When CoPtCu5 (0 1 0) [No. 8] (5.2-Å-thick slab) is calculated with r²SCAN+rVV10, the average DOS within approximately ±0.2 eV of the Fermi level is 0.399 states/eV per atom, the spin polarisation of the electronic states near the Fermi level is -16.14 % and the maximum atom-resolved spin moment is 1.987 μB. When CuZr2 (1 1 0) [No. 12] (12.0-Å-thick slab) is calculated with PBEsol, the average DOS within approximately ±0.2 eV of the Fermi level is 1.120 states/eV per atom. When nickel diantimonide (0 0 1) [No. 58] (9.7-Å-thick slab) is calculated with PBE, the average DOS within approximately ±0.2 eV of the Fermi level is 0.544 states/eV per atom. When PdNiSi2 (0 1 0) [No. 31] (5.4-Å-thick slab) is calculated with PBEsol, the average DOS within approximately ±0.2 eV of the Fermi level is 0.664 states/eV per atom. When TiTaGe2Si2 [No. 22] is calculated with r2SCAN, the average DOS within approximately ±0.2 eV of the Fermi level is 0.267 states/eV per atom. We ran PBEsol on the (110) surface of rock-salt TaC [Fm-3m] (15.7 Å film) and found that its average DOS within approximately ±0.2 eV of the Fermi level is 0.340 states/eV per atom. We ran PBE on Cu2Ni3Sn2 [No. 12] and found that its average DOS within approximately ±0.2 eV of the Fermi level is 0.609 states/eV per atom. We ran LDA on CrB-type vanadium monoboride and found that its average DOS within approximately ±0.2 eV of the Fermi level is 0.312 states/eV per atom and its average Fermi velocity is 3.845 10⁵ m/s.